Computed values

Formula	Symmetry	Case	Theory	Remark	Result
monoclinic GdNbO4 (gadolinium niobate)	P2/c	(010)-oriented surface, t_film = 10.9 Å	HSE03	-	magnetic moment per atom 1.2 μB/atom
Cu3ZnAl2	Imma	(001) surface, 18.8 Å film	r²SCAN	-	density of states within about 0.2 eV of the Fermi energy 0.207 states/eV per atom
(111)-oriented cubic Hf6In2S surface	Fm-3m	t_film = 10.5 Å	PBEsol	-	calculated band gap 0.0 eV
orthorhombic Mg2Pd3Cu3	Pmmm	Li substitutional on Cu (next to 4 Cu, 4 Mg and 4 Pd), substituted fraction x = 1/12	r2SCAN+SOC	doubtful: it includes the strain energy of another functional's geometry	substitutional energy -0.2 eV